crystal, system, theory, remark, segregation energy from a substitutional site in bulk Cu (negative if bound) (most stable site) [eV]
Hf at the Σ9 (221)[1-10] symmetric tilt grain boundary in fcc Cu, one solute atom per 0.77 nm², DFT-r2SCAN, this method missed its lab check, -0.59